{"compound": "α-AlF3", "space_group": "R-3c", "system": "Cl on F's site", "method": "HSE", "shortest Cl–F separation, defect charge +2 [angstrom]": 1.66, "chlorine displacement from the lattice site in the +2 charge state [angstrom]": 1.05, "shortest Cl–Al separation, defect charge +1 [angstrom]": 2.36, "chlorine displacement from the lattice site in the +1 charge state [angstrom]": 0.76, "shortest Cl–Al separation, defect charge 0 [angstrom]": 2.18, "chlorine displacement from the lattice site in the 0 charge state [angstrom]": 0.58}
{"compound": "cubic calcium fluoride", "system": "Cl interstitial", "method": "DD-RSH-CAM", "shortest Cl–F separation, defect charge +1 [angstrom]": 1.74, "shortest Cl–Ca separation, defect charge -1 [angstrom]": 2.58}